CaFeCoC2 [I-4m2] by DFT-PBEsol => lowest zone-center optical phonon frequency (negative if imaginary) 133.2 1/cm
S1 Se2 Te1 Zn4 [Pmm2], at 4 GPa by DFT-PBEsol => lowest zone-center optical phonon frequency (negative if imaginary) 44.08 1/cm